First-principles data

- Nb4C3N in P-6m2, point defect W_Nb (next to 6 C), 8.33% W doping: r2SCAN meta-GGA unit cell dimension a 6.035 angstrom, lattice constant c 2.861 angstrom, mean distance between the dopant and its 6 nearest neighbours 2.225 angstrom, per-atom volume change ΔV/V_0 -0.905 %
- Zn3Cd3S5Te in P3m1, point defect Ga_Zn (site 1 of 3), on 1 of 9 sublattice sites: DFT (PBEsol) unit cell dimension a 4.031 angstrom, lattice constant c 20.00 angstrom, mean distance between the dopant and its 4 nearest neighbours 2.431 angstrom, per-atom volume change ΔV/V_0 1.384 %